Computed values

- D019 WIr₃(0001) surface, 11.0 Å thick layer: PBEsol surface energy 3.0 J/m²
- rhombohedral ordered Hg₀.₈Zn₀.₂S(11-20) surface (R3m), 4.2 Å thick layer: PET-MAD-S 1.6 (machine-learned potential) surface energy 0.2 J/m²
- hexagonal MnSb (manganese antimonide) (P6₃/mmc), (10-10) face, 13.8 Å thick layer: MACE-MPA-0 (machine-learned potential) surface energy 0.7 J/m²
- monoclinic Os1 Sb1 Se1(001) surface (P2₁/c), 5.9 Å thick layer: PBEsol surface energy 1.2 J/m²